DFT results

wurtzite-structure AlN with 33.3% of its cation sites occupied by Dy (zero stress, one Al$_{32}$Dy$_{16}$N$_{48}$ SQS supercell, best unconstrained minimum-energy path found for switching 48 f.u.) was studied in DFT-r2SCAN (remark: not checked against measurements), where its ΔE$_{sw}$ (switching barrier) equals 26.4 meV per formula unit.

N_O in amorphous Ga-Zn oxide (Ga:Zn = 1:5) (O site originally coordinated by four Zn atoms at 1.93, 1.95, 1.95 and 2.02 Å) was studied in HISS (remark: a learned potential made the glass; not checked against measurements, and a related check on crystals missed; a single hole may be bound too weakly; one site in one model), where its (+/0) thermodynamic transition level below the conduction band edge equals 1.99 eV, its (0/-) thermodynamic transition level below the conduction band edge equals 1.50 eV, its (+/0) thermodynamic transition level above the valence band edge equals 1.39 eV and its (0/-) thermodynamic transition level above the valence band edge equals 1.89 eV.

one Cr atom adsorbed on Si(111) with each topmost Si atom capped by a single H was studied in transition-state theory on r2SCAN+rVV10 (remark: this method missed its lab check on barriers; may depend on the cell and k-mesh), where its jump rate per path along the easiest diffusion direction at 25 °C equals 1.3e+09 s⁻¹, its jump rate per path along the easiest diffusion direction at 100 °C equals 5.9e+09 s⁻¹, its jump rate per path along the easiest diffusion direction at 250 °C equals 3.2e+10 s⁻¹ and its jump rate per path along the easiest diffusion direction at 400 °C equals 8e+10 s⁻¹.

Within ωB97M-V//r2SCAN+rVV10, the reaction O-H* + HfCp(NMe2)3 → O-Hf(NMe2)3* + CpH (HfCp(NMe2)3 = (cyclopentadienyl)tris(dimethylamido)hafnium) on amorphous Si2N2O with 1.7 NH2, 3.4 OH and 3.4 NH per nm² (1.18 nm² cell) (remark: not checked against measurements; its edge-sharing tetrahedra may be unusually reactive; one patch of a glass that a learned potential made; the gaseous product is hardly bound there; the slab has a lower form) is found to have a ΔE$_r$ for forming the adsorbed products from the non-interacting reactants of -0.56 eV.

Within DFT-HSE06, copper substituting for hafnium in monoclinic hafnia (P2$_1$/c) (charge -2, spin 1/2, about C1 symmetry, nucleus: Hf with 7 O at 2.01 to 2.27 Å, 3.6 Å from the atom with the most spin) is found to have a spin density integrated over the atom's Voronoi cell of 0.003 electrons and a d contribution to the site's PAW-sphere spin magnetisation of 0.002 electrons.

F_O in amorphous In-Zn oxide (In:Zn = 1:5) (E$_F$ at CBM, vs. ½F$_2$ and ½O$_2$, original O-site coordination: 1 Zn (1.94 Å) + 2 In (2.09, 2.25 Å)) was studied in HISS (remark: a learned potential made the glass; not checked against measurements; one site in one model; may include the glass's own relaxation), where its defect formation energy E^f[X^q] for q = +1 equals -1.17 eV.

Within LAK on r2SCAN geometries, Ga-substituted Si$_3$Ge (P-4m2, 3.12% of Ge atoms replaced, dopant density 3.8×10²⁰ cm⁻³) (ordered alloy, periodically repeated neutral dopants, lattice constants fixed at the undoped r2SCAN values, no SOC) (remark: not checked against measurements) is found to have an E$_{VBM}$ − E$_F$ of 0.178 eV and a distance of the Fermi level below the bottom of the conduction band of 1.065 eV.

Within HSE06 on r2SCAN+rVV10 geometries, monoclinic (P21/c) Hf0.5Zr0.5O2 with Er on 6.25% of the cation sites and compensating vacancies on 1.56% of the O sites (clamped to the polar phase's (001) plane at 0% biaxial strain, in its own lowest orientation, one quasi-random Hf15Zr15Er2O63 cell) (remark: not checked against measurements; 4f levels left out) is found to have a theoretical band-gap energy (counting any defect levels) of 5.3 eV.